DFT results

a calculation of effective masses (r2SCAN on HSE06+D3's structure, without spin-orbit coupling) predicts that TlHS (space group #4) has a mh* along the lightest direction of 0.31 m₀, a maximum eigenvalue of the hole effective-mass tensor of 0.62 m₀, a separation ΔE between the top valence band and the next lower band at the hole band edge of 0.69 eV, a closest approach in energy of the next band to the lowest conduction band in the vicinity of the CBM of 0.39 eV and a minimum splitting between the top two valence bands near the VBM of 0.44 eV.
r2SCAN predicts that CaSc2S4 (space group Pnma) (temperature: 300) has a r2SCAN-BTE phonon thermal conductivity at 300 K, maximised over all directions of 7.38 W m⁻¹ K⁻¹, a mean κ_lat at 300 K with no phonon–isotope scattering (r2SCAN phonon BTE) of 4.88 W m⁻¹ K⁻¹, a 4ph scattering rate Γ_4ph normalised by the total rate for heat-carrying modes at 300 K (BTE with r2SCAN force constants) of 6 % and a mean free path above which phonons carry half of the heat at 300 K (Boltzmann transport, r²SCAN) of 20.8 nm.
AMSET in r2SCAN with spin-orbit coupling predicts that Sb2Te3 (space group #164) (temperature: 600, carriers: holes, doping: 19) has a thermoelectric power from AMSET for 10¹⁹ holes/cm³ at 600 K of 248 uV/K.
r2SCAN+rVV10 gives LaAs2 (space group #9) a calculated band-gap energy of 0.87 eV.
PBE gives Li2Hg2In (space group #107) (wavelength: 250, thickness: 10) a chroma C* of 5, an α_sol (flat surface) of 21 %, a luminous transmittance in daylight (10 nm film) of 22 %, a hyperbolic bandwidth of 0.00 eV and a difference in reflectivity between polarization directions at a wavelength of 250 nm of 4 points.
r2SCAN+rVV10, for the best-conducting or the mean polarisation predicts that BaSn (space group #221) has a lowest plasmon energy (best-conducting or mean polarization) of 9.48 eV.
r2SCAN+rVV10 gives Sb2As2O3Cl6 (space group #81) a net spin moment of 0.00 μB per atom.
r2SCAN+rVV10 predicts that Na2InNbS4 (space group #121) has a net spin moment of 0.00 μB per atom.
phonons alone in r2SCAN, at 300 K gives MoTc2Si (space group Fm-3m) an electron λ_mfp(300 K) of 5.1 nm.
HSE06 predicts that Sc(CN2)F (space group #38) has a net spin moment of 0.00 μB per atom.
r2SCAN+rVV10 gives PbSb2O6-type CaSb2O6 a minimum optical phonon frequency at q = 0 of 140 cm-1 and a highest zone-centre vibrational frequency including the LO shift of 713 cm-1.
r2SCAN, of the electrons alone, at long wavelengths predicts that defect chalcopyrite CdAl2S4 has an optical refractive index of 2.155 and a n_max − n_min of 0.029.